{"compound": "Zr₂AlIn", "space_group": "Pmmm, No. 47", "method": "HISS", "incompressibility [GPa]": 110}